Calculated properties

Compound & Symmetry & Functional & Result & measured \\
\hline
TlPO4 & Pnma & DFT (r2SCAN) & magnetization M 0.00 μB per atom & - \\
alpha-CsCl & - & r²SCAN+rVV10 & ρ 4.10 g/cm3; cohesive energy of the solid 3.39 eV/atom & density = 3.988 g/cm³ (CsCl structure, 298 K, X-ray density, X-ray diffraction), cohesive energy = 3.35 eV per atom (from formation heats) \\
Pt/Rh(111) at +1% strain & - & PBE & minimum site-exchange energy with the second layer 0.29 eV; OH adsorption energy relative to the scaling line 0.13 eV; overpotential for the oxygen reduction reaction 0.609 V; dissolution potential 1.33 V & - \\
EuAlGeH & P3m1 & DFT (r2SCAN) & formation energy -0.64 eV/atom & - \\